La1 O11 Ta3 Zr1 (C2, no. 5)
functional: DFT-HSE06
theoretical lowest direct bandgap: 5.07 eV
theoretical E$_g$ (with SOC): 4.85 eV
theoretical minimum direct band gap with spin-orbit coupling: 5.00 eV